r²SCAN+rVV10 predicts that Ta(NMe2)5 adsorbed on bare hexagonal La2O3(0001) (molecular adsorption, coverage 0.83 nm⁻²) has a deformation energy of the surface of 1.48 eV, a deformation energy of the adsorbate of 2.81 eV, an interaction energy of the deformed adsorbate and surface of -5.65 eV and a nonlocal dispersion term of the adsorption energy of -1.13 eV. r²SCAN molecular dynamics predicts that the recoil ejection of HfF3 from the surface of rearranged form of bare monoclinic HfO2(001), then modified (O replaced by 2 F: 2.8 per nm²) (kick along the outward normal to the group HfF3 as a whole with ligands that it shared with its neighbours, which has 4 Hf-O and 3 F-Hf bonds to the surface and whose Hf lies 1.60 Å below the highest atom, 1.06 nm² cell at 0 K, one trajectory after a recoil of 30.52 eV) has a gain in potential energy (at 10.26 fs) of 2.48 eV, a gain in potential energy (at 21.46 fs) of 5.64 eV, a gain in potential energy (at 33.05 fs) of 7.45 eV, a gain in potential energy (at 47.65 fs) of 9.27 eV, a gain in potential energy (at 61.62 fs) of 12.12 eV and a gain in potential energy (at 76.5 fs) of 13.44 eV. HSE06 + transition-state theory with r²SCAN prefactors predicts that Cl_O in amorphous In-Ga oxide (In:Ga = 2:1) (mean across sites) (remark: a learned potential made the glass; not checked against measurements; a lower hop is often missed; one hop doesn't show how mobile it is) has a log10 of the lowest-barrier hop's rate per second (charge +1, Cl moves to another place, at 100 °C) of -9.3, a log10 of the lowest-barrier hop's rate per second (charge +1, Cl moves to another place, at 250 °C) of -3.0 and a log10 of the lowest-barrier hop's rate per second (charge +1, Cl moves to another place, at 400 °C) of 0.6. r²SCAN with HSE06 band edges predicts that a Co-for-Al substitution (Co_Al) in cubic Ga₇AlAs₈ (F-43m, No. 216) (chemically ordered alloy) (remark: this method missed its lab check) has a highest stable charge of 0.00 e and a lowest stable charge of -1 e. optB86b-vdW on r²SCAN geometries gives a Zr-for-Ta substitution (Zr_Ta) in hexagonal Ta₅N₆ (P6₃/mcm, No. 193) (lowest-energy inequivalent site) (remark: not checked against measurements) a solution energy (against bulk Zr and bulk Ta) of -1.66 eV. r²SCAN gives an H atom (neighbours Ga at 1.59 Å (which has 3 O), In at 1.99 Å (4 O); nearest O at 2.56 and 2.64 Å) at an O vacancy holding two H (charge 0; as two H on metals; the missing O was bonded to 2 In and 1 Ga; nearest metals Ga at 1.8 Å, In at 2.1 Å, In at 2.5 Å, Ga at 3.0 Å and Zn at 3.0 Å) in In-Ga-Zn oxide (amorphous, 2:3:1 metal atomic ratio) (remark: such values missed their lab check, which had only other elements; a learned potential made the glass) a quadrupole coupling C_Q of ²H of 0.089 MHz and a field-gradient asymmetry η of 0.09. rev-vdW-DF2 predicts that CH3F adsorbed on Al/Cu-terminated η2-CuAl(001) (axes b < c < a) (remark: this method missed its lab check on binding energies) has a harmonic free energy of adsorption at 10 Pa (200 °C) of 0.70 eV, a harmonic free energy of adsorption at 10 Pa (300 °C) of 0.90 eV and a harmonic free energy of adsorption at 10 Pa (400 °C) of 1.11 eV. r²SCAN+rVV10 predicts that the band of the antisymmetric deformation of CH3 bonded to In (2 modes per cell) at the reacting site after the step InMe3 → InMe2* + Me* on clean Mo(110) (slab model with a cell area of 1.1 nm²) (remark: such values missed their lab check in r2SCAN+rVV10; the product may have lower forms) has a harmonic wavenumber of the band's lowest mode of 1435 cm-1 and a harmonic wavenumber of the band's highest mode of 1440 cm-1. r²SCAN+rVV10 gives originally adsorbate-free Si(100) with buckled dimer rows in p(2×2) order, with 3.4 S nm⁻² added by adsorption (in-plane supercell area: 1.18 nm2) (remark: a rebuilt layer, which a real surface needn't reach; from a provisional projection) a mean S-Si ICOHP (added S bonded to 2 Si) of -5.60 eV and a mean S-Si bond order ICOBI (added S bonded to 2 Si) of 0.88. HSE06-D3(BJ)//r²SCAN+rVV10 gives the reaction Li* + F* + 2 THF(g) → Li vacancy + LiF(THF)2(g) at a top Li atom (originally bonded to 5 F) on LiF(100) surface (in-plane supercell area: 1.18 nm2) (remark: not checked against measurements) an overall reaction energy per atom removed of 2.60 eV. PBEsol gives diffusion of the pair of substitutional As and a vacancy on Si sites in bulk tetragonal MoSi2 (remark: the same calculation in r2SCAN missed its lab check) a migration barrier of 0.91 eV. RPBE//rev-vdW-DF2 predicts that the reaction 5 Ti(N(CH3)2)2Cl2(g) + 11 Si2Cl6(g) → Ti5Si3(s) + 19 SiCl4(g) + 10 CH3NCH2(g) + 5 H2(g) (remark: this method missed its lab check, putting depositions too far uphill) has an electronic reaction energy of 13.83 eV, a reaction free energy with each gas at 1 bar (200 °C) of 1.23 eV, a reaction free energy with each gas at 1 bar (300 °C) of -0.93 eV and a reaction free energy with each gas at 1 bar (400 °C) of -3.08 eV. r²SCAN predicts that the O-S pair (interstitial O and interstitial S) in CuAl2 (I4/mcm) (θ phase structure, 96-site supercell) has a O-S distance (in the most stable configuration found) of 2.84 Å. r²SCAN gives an In atom (bonded to 6 O; 3.89 Å from the defect) at an O vacancy holding one H (charge -1; as H on metal; the missing O was bonded to 2 In and 2 Zn; nearest metals Zn at 1.8 Å, Zn at 2.0 Å, In at 2.1 Å, In at 2.6 Å and Zn at 3.8 Å) in a-InGaZnO₄ (remark: not checked against measurements; a learned potential made the glass; it may ionize in a larger cell; metals trap two of the electrons, and in HSE06 such forms are almost never as stable as charge +1; without the cell's charged background, about 0.2 eV higher per unit of positive charge; with the core hole its sign may differ) an initial-state In 1s binding-energy shift (relative to its element's mean in the defect-free film) of -0.20 eV and an initial-state In 1s binding-energy shift (relative to the same atom without the defect) of 0.06 eV. r²SCAN predicts that polar o-HfO₂ co-doped on the cation sublattice with Sr (3.12%) and Ta (6.25%) (no applied stress, one SQS realization with cell contents Hf₂₉Ta₂SrO₆₄) has a mean static permittivity (at fixed strain) of 22.6, a static permittivity along the long axis a (at fixed strain) of 20.1, a static permittivity along b (at fixed strain) of 25.1 and a static permittivity along the polar axis c (at fixed strain) of 22.8. harmonic transition-state theory on RPBE//rev-vdW-DF2 gives the reaction Ni(iPr-dad)2* → Ni(iPr-dad)* + iPr-dad* on Al/Ni-terminated NiAl(110) precovered with 7.3 CH3 per nm² (1.64 nm² cell, iPr-dad: 1,4-diisopropyl-1,4-diazabutadiene) (remark: may be too fast, as any rise to the separated fragments isn't counted) a log10 of the reaction probability per collision from the gas (300 °C, if the layer doesn't block it) of -30.2.